Q: What does vdW-DF-cx give for Ca2Ga2Se2S3 (P-3m1, No. 164)?
A: The density is 3.65 g/cm³ and the energy above competing phases is 34 meV/atom.

Task: estimate the r²SCAN result for Sc3Bi2S (Immm, No. 71).
Answer: density 6.77 g/cm³, energy above competing phases 106 meV/atom, cohesive energy 4.44 eV/atom and states at Fermi level 0.40 per eV per atom

Q: What does r2SCAN+rVV10 give for Cd2ZnSe2S (Cmc2_1, No. 36)?
A: The density is 5.31 g/cm³, the energy above competing phases is 22 meV/atom and the cohesive energy is 2.92 eV/atom.

Task: estimate the r2SCAN+rVV10 result for TiNbTc2 (Fm-3m, No. 225).
Answer: density 9.15 g/cm³, energy above competing phases -9 meV/atom, cohesive energy 6.76 eV/atom and states at Fermi level 0.77 per eV per atom

Q: What does r²SCAN give for Sc5SbTe5 (C2/m)?
A: The density is 5.41 g/cm³, the cohesive energy is 4.45 eV/atom and the states at Fermi level is 0.42 per eV per atom.

Q: What does r²SCAN give for La3YO6 (Ia-3, No. 206)?
A: The density is 5.70 g/cm³, the energy above competing phases is 23 meV/atom and the cohesive energy is 7.00 eV/atom.

Q: What does r²SCAN give for β1-NiZn (P4/mmm, No. 123)?
A: The density is 8.90 g/cm³, the energy above competing phases is -50 meV/atom, the cohesive energy is 3.29 eV/atom and the states at Fermi level is 0.27 per eV per atom.

Q: What does r2SCAN+rVV10 give for CCl2F2 (Fdd2)?
A: The density is 2.14 g/cm³, the energy above competing phases is 29 meV/atom and the cohesive energy is 3.57 eV/atom.

Q: What does r²SCAN give for Mg2InPN4 (Pc, No. 7)?
A: The density is 4.33 g/cm³, the energy above competing phases is 14 meV/atom and the cohesive energy is 4.40 eV/atom.

Task: estimate the r²SCAN result for Ta2Nb2C3 (C2/m, No. 12).
Answer: density 11.11 g/cm³, energy above competing phases 9 meV/atom, cohesive energy 8.04 eV/atom and states at Fermi level 0.36 per eV per atom

Task: estimate the r²SCAN result for Ti3Pd7 (Pmmm, No. 47).
Answer: density 9.75 g/cm³, cohesive energy 4.88 eV/atom and states at Fermi level 0.377 per eV per atom

Q: What does r²SCAN give for Sr2MnTeO6 (P21/c)?
A: The density is 5.82 g/cm³, the energy above competing phases is 40 meV/atom and the cohesive energy is 4.94 eV/atom.